First-principles data

formula  symmetry  system  method  remark  result
PbCdTe2  R-3m  +0.5% biaxial strain in the (0001) plane  PBEsol  doubtful  average DOS within approximately ±0.2 eV of the Fermi level 0.103 states/eV per atom
Sn2CSi  #156  -  r2SCAN+rVV10  -  average DOS within approximately ±0.2 eV of the Fermi level 0.320 states/eV per atom
tantalum niobium nitride (TaNbN2)  #44  -  SCAN  doubtful  average DOS within approximately ±0.2 eV of the Fermi level 0.045 states/eV per atom
hexagonal molybdenum phosphide  -  +1.12% shear strain between [1-100] and [11-20]  PBE  -  average DOS within approximately ±0.2 eV of the Fermi level 0.413 states/eV per atom; average Fermi velocity 5.939 10⁵ m/s; ΔE vs. the undeformed cell 0.619 meV per atom; shearing stress 1.209 GPa